CsCl-type RuSi (space group Pm-3m) by PW91 (remark: without LO-TO splitting) => highest optical phonon frequency at Γ 211 cm⁻¹
Ca2ZrSnO6 (space group P4/mmm, No. 123) by revPBE (remark: without LO-TO splitting) => highest optical phonon frequency at Γ 780 cm⁻¹
BaPbZr2O6 (space group Cm, No. 8) by DFT-LDA (remark: without LO-TO splitting) => highest optical phonon frequency at Γ 739 cm⁻¹
MoPt2-type VNi2, +2% uniaxial deformation along [100] by PET-OMAD-S (machine-learned potential) (remark: without LO-TO splitting) => highest optical phonon frequency at Γ 273 cm⁻¹
Ti2N2O (space group Cmc21) by GGA-PBE (remark: without LO-TO splitting) => highest optical phonon frequency at Γ 848 cm⁻¹
B2 FeAl, biaxially strained by -1.2% in the (001) plane by GGA-PBE (remark: without LO-TO splitting) => highest optical phonon frequency at Γ 356 cm⁻¹
Zr2VC (space group P63/mmc, No. 194) by PET-OMat-S (machine-learned potential) (remark: without LO-TO splitting) => highest optical phonon frequency at Γ 532 cm⁻¹
full-Heusler NbFe2Al (space group Fm-3m), +0.75% biaxial strain in the (001) plane by GGA-PBE (remark: without LO-TO splitting) => highest optical phonon frequency at Γ 334 cm⁻¹